Calculated properties

Crystal	Symmetry	System	Method	E_CBM − E_VBM of the bands used (HSE06+SOC) [eV]
In2Al2GeTe4	C2	temperature: 600, bands: hse06, carriers: electrons, doping: 19	r2SCAN's bands fitted to HSE06's (with spin-orbit coupling)	1.74
Y3InSe6	Cmc2_1	-	r2SCAN's bands fitted to HSE06's (with spin-orbit coupling)	2.28
Se8S	P1	temperature: 600, bands: hse06, carriers: holes, doping: 19	r2SCAN's bands fitted to HSE06's (with spin-orbit coupling)	2.00
NaTl6In7S14	R-3	temperature: 600, bands: hse06, carriers: electrons, doping: 19	r2SCAN's bands fitted to HSE06's (with spin-orbit coupling)	1.34
Cs2LiBi	P6_3/mmc	temperature: 600, bands: hse06, carriers: holes, doping: 19	r2SCAN's bands fitted to HSE06's (with spin-orbit coupling)	0.50
ZnTeO4	P2/c	-	r2SCAN's bands fitted to HSE06's (with spin-orbit coupling)	2.72
Te5S	C2	temperature: 300, bands: hse06, carriers: holes, doping: 19	r2SCAN's bands fitted to HSE06's (with spin-orbit coupling)	0.71
Ag2SiTe3	Cc	temperature: 600, bands: hse06, carriers: electrons, doping: 19	r2SCAN's bands fitted to HSE06's (with spin-orbit coupling)	0.83
Sn2GeTe3	P3m1	temperature: 600, bands: hse06, carriers: electrons, doping: 19	r2SCAN's bands fitted to HSE06's (with spin-orbit coupling)	0.35
BaAu2S2	I4_1/amd	temperature: 600, bands: hse06, carriers: holes, doping: 19	r2SCAN's bands fitted to HSE06's (with spin-orbit coupling)	2.35
CdTe3	C2/c	temperature: 600, bands: hse06, carriers: holes, doping: 19	r2SCAN's bands fitted to HSE06's (with spin-orbit coupling)	0.38
LiMoO2	P-1	temperature: 900, bands: hse06, carriers: holes, doping: 19	r2SCAN's bands fitted to HSE06's (with spin-orbit coupling)	1.79
CdAsP	I212121	temperature: 600, bands: hse06, carriers: holes, doping: 19	r2SCAN's bands fitted to HSE06's (with spin-orbit coupling)	1.17
Pb2PoTe	R-3m	temperature: 300, bands: hse06, carriers: holes, doping: 19	r2SCAN's bands fitted to HSE06's (with spin-orbit coupling)	0.08
NaBiTeSe	F-43m	-	r2SCAN's bands fitted to HSE06's (with spin-orbit coupling)	1.14
MgGe3Te4	Cm	temperature: 600, bands: hse06, carriers: holes, doping: 19	r2SCAN's bands fitted to HSE06's (with spin-orbit coupling)	0.47